Calculated properties

formula  space group  system  functional  remark  result
InNi6Si  P4/mmm, No. 123  -  LDA  -  volume 11.1 Å³/atom
Mg4SSe2Te  P-4m2, No. 115  Cu substitutional on Mg  r²SCAN+rVV10, against HSE06's band edges  -  defect's acceptor level, above the valence-band top 1.60 eV; defect's deepest level, from the nearer band edge 1.27 eV; peak of the defect's emission 1.03 eV; defect's classical barrier to capture 1.14 eV
Ta11NbN12  R32  (21-31) surface  r2SCAN  -  surface energy 3.34 J/m2
Fe53Mn  R32, No. 155  -  r2SCAN  the magnetic order is undecided  largest atomic moment 3.74 μB; magnetisation 2.65 T; size of the spin polarisation at Fermi level 65 %; lead of parallel spins over the best other order 2 meV per magnetic atom
Se2SnY3(10-1)  C2/c, No. 15  -  r2SCAN  -  work function 3.29 eV
CuKO2Tl2  Pnnm, No. 58  metal: Li, role: anode  r²SCAN+rVV10  -  mean voltage with Li down to 0.05 V 0.71 V; capacity for Li down to 0.05 V 625 mAh/g; change of volume with Li down to 0.05 V 148 %
Al8Ir2V  C2/m, No. 12  -  r2SCAN  -  density 6.86 g/cm³; cohesive energy 4.84 eV/atom; states at Fermi level 0.238 per eV per atom
SeTe  P3_121, No. 152  -  r²SCAN+rVV10  -  binding energy of a hydrogen-like acceptor 13.8 meV; orbital radius of a hydrogen-like acceptor 22.8 Å; binding energy of a hydrogen-like donor 3.8 meV; orbital radius of a hydrogen-like donor 90.4 Å; static permittivity that screens a point charge 21.3